Simulation summary

| Formula | System | Theory | Remark | Energy change on moving the solute from a substitutional site in bulk NiSi to the most stable segregation site [eV] |
|---|---|---|---|---|
| C replacing Si at the (110) twin boundary in NiSi with the MnP structure | areal solute density 1/0.68 nm⁻² | r2SCAN | not checked against measurements; the solute relaxes over 1 Å off that site | -0.52 |